Simulation summary

LDA gives Ta2GaAl [C2] a N(E) within ~0.4 eV of E$_F$ of 0.452 states/eV per atom.
OFR2 predicts that HfTi5Mo2Ga4 [C2/m] has a N(E) within ~0.4 eV of E$_F$ of 0.571 states/eV per atom.
r2SCAN predicts that Pd5Co [P4/mmm] (remark: not the ground state) has a N(E) within ~0.4 eV of E$_F$ of 1.233 states/eV per atom, a largest normal-mode wavenumber at the simulation cell's Brillouin-zone center of 243.8 cm-1 and a maximum spin magnetic moment on a single atom of 2.277 μB.
AM05 predicts that VTa$_3$Nb$_2$C$_6$ [P3m1] has a N(E) within ~0.4 eV of E$_F$ of 0.366 states/eV per atom.
LDA predicts that CdPbGeO$_4$ [Pmc2$_1$] (+0.8% (100) biaxial strain) has a N(E) within ~0.4 eV of E$_F$ of 0.133 states/eV per atom.
AM05 predicts that Zr$_6$Al$_3$CN$_2$ [C2/m] has a N(E) within ~0.4 eV of E$_F$ of 0.374 states/eV per atom.
LDA gives ScRh$_2$Ge$_2$ [I4/mmm] a N(E) within ~0.4 eV of E$_F$ of 0.508 states/eV per atom.
mBEEF predicts that Ga$_3$N$_2$As [P3m1] (+2% (10-10) biaxial strain) has a N(E) within ~0.4 eV of E$_F$ of 0.093 states/eV per atom.